First-principles data

crystal, space group, system, theory, lowest q = 0 optical phonon frequency ν_opt (minus sign if imaginary) [cm^-1]
Zr4GaN3, Pm-3m, -, LDA, 125.0
SrPdSb, P-6m2, +1% strain applied along the [1-100] axis, HSE, 81.51
Cr2Ni, Fd-3m, -, GGA-PBEsol, 145.2
Ca3MgCu2, P4/mmm, "under biaxial strain of +1% in the (100) plane, other dimensions fixed", GGA-PBEsol, 68.81